Calculated properties

Q: What does DFT-PBEsol give for the band of the As-H stretch of AsH2 bonded to Si (one mode per cell) at the reacting site after the step AsH3(g) → AsH2* + H* (at two bonded surface atoms (bare Si and bare Si)) on otherwise H-saturated Si(110) surface (simulation cell of 1.3 nm²) (remark: the product may have lower forms)?
A: The mean length of the bonds involved in the stretch is 1.529 Å.

Task: estimate the rev-vdW-DF2 result for the band of the symmetric N-H stretch of NH2 bonded to Hf and N (one mode per cell) at the reacting site after the step O-HfCl3* + N2H4 → O-HfCl2(NHNH2)* + HCl (earlier: HfCl4 binds at O-H and loses Cl as HCl) on (101)-oriented alpha-cristobalite SiO<sub>2</sub> with 4.9 Q3 Si-OH surface sites per nm² (simulation cell of 1.6 nm²) (remark: the product may have lower forms).
Answer: mean length of the bonds involved in the stretch 1.025 Å

Task: estimate the rev-vdW-DF2 result for the band of the N-H stretch of hydrogen-bonded NH2 bonded to two Si (the lower in wavenumber of 2 such; one mode per cell) at the reacting site before the step N-MoF5* + NH3 → N-MoF4(NH2)* + HF (earlier: MoF6 binds at N-H and loses F as HF; one surface proton had also moved) on β-Si<sub>3</sub>N<sub>4</sub>(0001) with 6.0 NH<sub>2</sub>/nm² and 6.0 NH/nm² (simulation cell of 1.5 nm²).
Answer: mean length of the bonds involved in the stretch 1.062 Å